QSGW gives AlN (based on the r2SCAN crystal structure) a calculated minimum direct energy gap of 7.22 eV. When AlN (P63mc) is measured, the band gap is 5.9 eV (wurtzite, 300 K). DFT (r2SCAN) gives Hf2SnC MAX phase [P63/mmc] an elastic constant C$_{33}$ of 264 GPa, an elastic constant C$_{44}$ of 104 GPa and an elastic constant C$_{66}$ of 96.3 GPa.